Hf16Ta2CdGa4C12Bi4 (space group P2/m) was studied in r2SCAN+rVV10, where its net magnetic moment μ equals 0.00 μ_B/atom.
The (001) surface of Mg5Pd6Bi (space group P4/mmm) was studied in r²SCAN, where its r2SCAN energy change on adsorption of H2S without dissociation equals -0.18 eV.
A (0001) slab of copper scandium selenide Cu4ScSe4 (space group P-3m1) was studied in r²SCAN, where its surface energy equals 0.21 J m⁻².
Within r²SCAN, Ba2SrNiNb2O9 (space group P-3m1) is found to have a bulk modulus K of 153 GPa.
HoZnAsO (space group R-3m) was studied in HSE, where its E_f equals -1.95 eV atom⁻¹.
η-Mn3N2 (space group I4/mmm) was studied in r²SCAN, where its E_f equals -0.58 eV atom⁻¹. In experiments on Mn3N2 (I4/mmm), the formation enthalpy is -191.63 kJ/mol (298 K).
Within r²SCAN, LiZr7Zn8 intermetallic (space group P4/mmm) is found to have a crystal density of 6.75 g/cc, an energy above the convex hull of competing phases of 33 meV per atom, a cohesive energy of 3.60 eV atom⁻¹ and a DOS at E_F of 0.53 per eV per atom.
Within r2SCANh, Zn8Al8BiAs7S8 (space group Cm) is found to have a calculated VBM–CBM gap of 1.56 eV.
Within HSE, Cs2Ba3Mo3Re2O20 (space group I41/a) is found to have a calculated VBM–CBM gap of 4.73 eV.
Mg2ZnTe3O12 (space group P-31m) was studied in r²SCAN, where its bulk modulus K equals 120 GPa.
the niobium phosphide NbP (space group I41md) was studied in r²SCAN, where its mean atomic volume equals 16.0 Å³/atom.
Within RPBE, a (102) slab of cobalt copper zinc antimonide CoCuZn2Sb2 (space group I-42d) (remark: relaxed again to a volume 9% larger than its try's) is found to have a DFT (RPBE) adsorption energy for H* of -0.25 eV.